{"compound": "Sc3HfPd4", "space_group": "R-3m", "system": "(11-20)-oriented surface, 4.6 Å thick", "method": "r²SCAN", "E_vac − EF [eV]": 3.50}
{"compound": "fluorite-type PtSn2", "space_group": "Fm-3m", "system": "(3 1 1)-oriented surface, 7.8 Å thick", "method": "r2SCAN+rVV10", "E_vac − EF [eV]": 4.64}
{"compound": "Ni3Fe", "space_group": "P4/nmm", "system": "(100) surface, 4.9 Å film", "method": "r2SCAN+rVV10", "E_vac − EF [eV]": 4.35}
{"compound": "Ti4NbRu5", "space_group": "P4/mmm", "system": "(1 1 0)-oriented surface, 8.7 Å thick", "method": "v2-sregTM", "E_vac − EF [eV]": 4.60}
{"compound": "Ir2PdSi2", "space_group": "P4/mbm", "system": "(1 0 0)-oriented surface, 17.5 Å thick", "method": "LDA", "E_vac − EF [eV]": 5.30}
{"compound": "In4GaP2As3", "space_group": "C2", "system": "(1 0 0)-oriented surface, 4.7 Å thick", "method": "PBEsol", "E_vac − EF [eV]": 4.25}
{"compound": "BaIrPdIn2", "space_group": "P4/nmm", "system": "(100) surface, 9.3 Å film", "method": "LDA", "E_vac − EF [eV]": 3.54}
{"compound": "LaIrAl2", "space_group": "Cmcm", "system": "(110) surface, 7.8 Å film", "method": "PBEsol", "E_vac − EF [eV]": 4.28}
{"compound": "Cr3Pd7", "space_group": "C2/m", "system": "(0 1 0)-oriented surface, 7.7 Å thick", "method": "r²SCAN", "remark": "not the ground state", "E_vac − EF [eV]": 4.61}
{"compound": "Pd7AlGe2", "space_group": "I4/mmm", "system": "(100) surface, 4.0 Å film", "method": "r2SCAN+D3(BJ)-ATM", "E_vac − EF [eV]": 4.62}
{"compound": "Hf2Ni4ZnAl", "space_group": "P-3m1", "system": "(11-20)-oriented surface, 10.1 Å thick", "method": "LDA", "E_vac − EF [eV]": 4.27}
{"compound": "MoCoGe", "space_group": "Pnma", "system": "(0 0 1)-oriented surface, 10.4 Å thick", "method": "r²SCAN", "E_vac − EF [eV]": 4.44}
{"compound": "Co3Zn", "space_group": "P-6m2", "system": "(11-20)-oriented surface, 6.3 Å thick", "method": "HSE12s", "remark": "doubtful: the cells may be in different spin or electronic states, so their differences needn't come from the stated change", "E_vac − EF [eV]": 4.29}
{"compound": "HfPtPd2", "system": "(100)-oriented film, t_film ≈ 10 Å, surface ∥ parent {110}_tet, Ag replacing the outermost Pd", "method": "HISS", "remark": "doubtful: this k-mesh is coarse for a metal", "E_vac − EF [eV]": 4.30}
{"compound": "HfPd5Cu2", "space_group": "I4/mmm", "system": "(1 0 0)-oriented surface, 8.0 Å thick", "method": "PBEsol", "E_vac − EF [eV]": 4.64}
{"compound": "YTi2Al4", "space_group": "I4/mmm", "system": "(100) surface, 3.4 Å film", "method": "HSE06", "E_vac − EF [eV]": 4.47}
{"compound": "Cu2RhSe4", "space_group": "P2/m", "system": "(001) surface, 11.4 Å film", "method": "HSE06", "E_vac − EF [eV]": 5.38}
{"compound": "CoIn2", "space_group": "Fddd", "system": "(1 0 0)-oriented surface, 3.9 Å thick", "method": "HISS", "E_vac − EF [eV]": 4.22}
{"compound": "YCo2Si2", "space_group": "I4/mmm", "system": "(1 0 0)-oriented surface, 7.7 Å thick", "method": "LDA", "E_vac − EF [eV]": 4.50}
{"compound": "FePt2Zn", "space_group": "P4/mmm", "system": "(1 1 0)-oriented surface, 7.8 Å thick", "method": "r²SCAN", "E_vac − EF [eV]": 4.86}
{"compound": "Y2Ni2Te", "space_group": "P-6m2", "system": "(11-20)-oriented surface, 4.0 Å thick", "method": "PBEsol", "E_vac − EF [eV]": 3.87}
{"compound": "Ti3Ir2NiIn2Al", "space_group": "Amm2", "system": "(0 1 0)-oriented surface, 19.0 Å thick", "method": "BLYP", "E_vac − EF [eV]": 4.00}
{"compound": "MnPt2Al4", "space_group": "R-3m", "system": "(0001)-oriented surface, 13.5 Å thick", "method": "BEEF-vdW", "E_vac − EF [eV]": 4.55}
{"compound": "La2PdAl6", "space_group": "P-3m1", "system": "(10-10) surface, 15.7 Å film", "method": "PBEsol", "E_vac − EF [eV]": 3.19}
{"compound": "ScCuIn", "space_group": "P6_3/mmc", "system": "(11-20)-oriented surface, 4.5 Å thick", "method": "r2SCAN+SOC", "E_vac − EF [eV]": 4.18}
{"compound": "PtTa2Se6", "space_group": "C2/m", "system": "sheet, 2 layers", "method": "rVV10", "remark": "doubtful", "E_vac − EF [eV]": 5.16}
{"compound": "AuBi", "space_group": "Fddd", "system": "(0 0 1)-oriented surface, 11.6 Å thick", "method": "r²SCAN", "E_vac − EF [eV]": 4.53}
{"compound": "CaAu3Sn3", "space_group": "P2_1/m", "system": "(0 1 0)-oriented surface, 4.7 Å thick", "method": "r2SCAN+SOC", "E_vac − EF [eV]": 3.23}
{"compound": "Mg4NiO5", "space_group": "C2/m", "system": "(100) surface, 17.1 Å film", "method": "PBEsol", "E_vac − EF [eV]": 4.16}
{"compound": "LaCu2P2", "space_group": "I4/mmm", "system": "(1 0 1)-oriented surface, 11.0 Å thick", "method": "r2SCAN+SOC", "E_vac − EF [eV]": 4.85}
{"compound": "RuRh4Al5", "space_group": "P4/mmm", "system": "(110) surface, 6.3 Å film", "method": "r2SCAN+SOC", "E_vac − EF [eV]": 4.78}
{"compound": "RuRh2", "space_group": "I4/mmm", "system": "(001) surface, 11.3 Å film", "method": "PBEsol", "E_vac − EF [eV]": 4.92}